r2SCAN on r2SCAN+rVV10 geometries gives a surface Ga atom (bonded to 3 N, and to N of the adsorbate; 0.1 Å below the adsorbate-free surface's top heavy atom) beside intact adsorbed HNMe2 on pristine GaN(10-10) (1.01 nm⁻² coverage) a Bader charge of Ga (ground state) of 1.61 e and a Bader charge of Ga (with the core hole, counting its charge) of 1.93 e.

DFT-r2SCAN gives Ga on Hf's site at the coherent twin boundary through the cations on (111) in HfN in Fm-3m a Bader charge of Ga (on the site nearest the fault plane) of 0.38 e, a distance from Ga to its nearest atom (on the site nearest the fault plane) of 2.477 Å, a Bader charge of Ga (far from the fault) of 1.59 e, a distance from Ga to its nearest atom (far from the fault) of 2.174 Å and a relaxation volume (far from the fault) of -2.3 Å³.

DFT-r2SCAN predicts that Ga_i migration in Ni3Si in #221 has a Bader charge of Ga (in the lowest state) of 0.47 e, a magnetic moment of Ga (in the lowest state) of 0 μB, a relaxation volume (in the lowest state) of 22.3 Å³, a shortest Ga-Ni distance (in the lowest state) of 2.37 Å and a shortest Ga-Si distance (in the lowest state) of 2.50 Å.

r2SCAN on r2SCAN+rVV10 geometries predicts that a Ga atom (in C2H5Ga; bonded to C, and to 4 O of the surface) of the adsorbed product of the step O-H* + O-GaEt2* → (O)2GaEt* + C2H6 (earlier: GaEt3 binds at O-H and loses Et as C2H6) on hydroxylated β-Ga2O3(010), with 5.8 terminal OH and 5.8 bridging OH per nm² (coverage 0.73 per nm²) (remark: the product may have lower forms) has a Bader charge of Ga (ground state) of 1.71 e, a Bader charge of Ga (with the core hole, counting its charge) of 2.04 e and an adsorbate's gain of Bader electrons with the core hole (which overstates the charge transfer) of 0.38.

DFT-r2SCAN predicts that a Nb_Zr-Ga_Zr pair in monoclinic ZrO2 (charge 0, atom: Ga with 6 O at 1.92 to 2.21 Å, part of the defect) has a Bader charge of Ga (ground state) of 1.99 e.

DFT-r2SCAN predicts that Sn on Ga's site next to a vacancy of As in zinc-blende GaAs in F-43m (charge +2) has a Bader charge of Ga (mean over 2 atoms 3.2 Å from the defect's centre) of 0.59 e, a Bader charge of As (mean over 3 atoms 3.3 Å from the defect's centre) of -0.67 e, a Bader charge of Ga (one atom 3.3 Å from the defect's centre) of 0.61 e, a Bader charge of As (mean over 4 atoms 4.1 Å from the defect's centre) of -0.65 e, a Bader charge of As (mean over 2 atoms 4.2 Å from the defect's centre) of -0.65 e and a Bader charge of As (mean over 3 atoms 4.8 Å from the defect's centre) of -0.65 e.

DFT-r2SCAN gives Ga_Ti in a-Ti35Al15N50 (averaged over sites) (remark: a learned potential made the glass) a Bader charge of Ga of 1.02 e, a Bader volume of Ga of 12.4 Å³, a magnetic moment of Ga of 0 μB and a distance from Ga to its nearest atom of 1.97 Å.

r2SCAN on r2SCAN+rVV10 geometries gives a Ga atom (bonded to 3 C, and to N of the surface) of intact adsorbed GaMe3 on a-Si3N4 with 4.3 F/nm² and 4.3 NH/nm² (0.86 nm⁻² coverage) (remark: one small patch, and a learned potential made the glass; the surface is metastable, as it has a lower form) a Bader charge of Ga (ground state) of 1.30 e, a Bader charge of Ga (with the core hole, counting its charge) of 1.57 e and an adsorbate's gain of Bader electrons with the core hole (which overstates the charge transfer) of 0.14.

DFT-r2SCAN gives Ga on Cu's site in amorphous Cu50Zr50 (mean over sites) (remark: a learned potential made the glass) a Bader charge of Ga of -1.20 e, a Bader volume of Ga of 20.1 Å³, a magnetic moment of Ga of 0 μB and a distance from Ga to its nearest atom of 2.48 Å.

DFT-r2SCAN gives a Vac_Ga-S_P pair in cubic GaP (charge -2, atom: Ga with 1 S at 2.35 Å and 3 P at 2.36 Å, 2.3 Å from the defect) a Bader charge of Ga (ground state) of 0.88 e and a change in the Bader charge of Ga (from the perfect crystal) of 0.08 e.